Computed values

| crystal | symmetry | case | theory | remark | O 1s binding energy shift from the defect-free crystal in the initial-state approximation, for one atom 2.8 Å from the defect centre (highest value of 3 site types at this distance) [eV] | O 1s initial-state CLS (binding-energy scale, perfect-crystal reference) of one atom at a distance of 2.9 Å from the defect centre [eV] | O 1s initial-state CLS (binding-energy scale, perfect-crystal reference) of one atom at a distance of 3.0 Å from the defect centre [eV] | O 1s initial-state CLS (binding-energy scale, perfect-crystal reference) of one atom at a distance of 3.6 Å from the defect centre [eV] | O 1s initial-state CLS (binding-energy scale, perfect-crystal reference) of one atom at a distance of 4.2 Å from the defect centre [eV] |
|---|---|---|---|---|---|---|---|---|---|
| monoclinic HfO2 | No. 14 | titanium–lithium defect pair (Ti_Hf–Li_i), in the q = +1 charge state | r²SCAN | such values missed their lab check | 0.75 | 0.28 | 0.44 | 0.17 | 0.31 |